Simulation summary

CuYBaTe2Se (space group No. 63), N at the Se position, under the most favorable growth conditions for the defect by r2SCAN+rVV10 with HSE06 band edges -> formation energy (E_F = E_g/2) 2.49 eV